{"compound": "Janus PtSSe", "space_group": "P3m1", "method": "PBE+D3(BJ)", "K_0 [GPa]": 68}